DFT results

compound; system; method; remark; result
an O vacancy with added H near the interface of amorphous Al2O3 on amorphous InGa3Zn2O8; 1.2 Å into the amorphous Al2O3 from interface 1; HISS; "one site in one model; the passivant doesn't stay bonded at the defect; includes a wider rearrangement of the stack; its depth differs with its charge; the same calculation in HSE06 missed its lab check"; (+3/+1) charge transition level above the VBM of amorphous InGa3Zn2O8 3.41 eV
a Ga vacancy with added H near the interface of amorphous HfO2 on amorphous InGa3Zn2O8; 3.0 Å into the amorphous InGa3Zn2O8 from interface 1; HISS; "one site in one model; a metastable level in HSE06; the passivant doesn't stay bonded at the defect; the defect moves or rebonds away from this site; includes a wider rearrangement of the stack; the same calculation in HSE06 missed its lab check"; (+3/+2) charge transition level above the VBM of amorphous InGa3Zn2O8 1.72 eV